Calculated properties

* wurtzite AlN in P6₃mc, #186, nearest-neighbor Sc_Al–Vac_N pair, charge +2, spin 1/2, about Cs symmetry, nucleus: N with 4 Al at 1.84 to 1.92 Å, 3.65 Å from the atom with the most spin, mean of 2 alike: DD-PBE0 on HSE06 geometries ¹⁴N Fermi contact hyperfine constant 6.95 MHz, axial part b of the ¹⁴N hyperfine interaction (A∥ = a_iso + 2b) 2.09 MHz, ¹⁴N nuclear quadrupole coupling constant 0.48 MHz, atomic spin population (Voronoi partitioning) 0.039 electrons
* α-GaN, nearest-neighbor O_N–Vac_N pair, charge +1, spin 1/2, about Cs symmetry, nucleus: N with 4 Ga at 1.94 to 1.97 Å, 1.96 Å from the atom with the most spin, mean of 2 alike: DD-PBE0 on HSE06 geometries ¹⁴N Fermi contact hyperfine constant 8.45 MHz, axial part b of the ¹⁴N hyperfine interaction (A∥ = a_iso + 2b) 1.11 MHz, ¹⁴N nuclear quadrupole coupling constant 0.69 MHz, atomic spin population (Voronoi partitioning) 0.022 electrons
* c-BN, nearest-neighbor C_N–S_N pair, charge +1, spin 1/2, about Cs symmetry, nucleus: N with 4 B at 1.53 to 1.59 Å, 2.57 Å from the atom with the most spin, mean of 2 alike: DD-PBE0 on HSE06 geometries ¹⁴N Fermi contact hyperfine constant 3.19 MHz, axial part b of the ¹⁴N hyperfine interaction (A∥ = a_iso + 2b) 1.66 MHz, atomic spin population (Voronoi partitioning) 0.025 electrons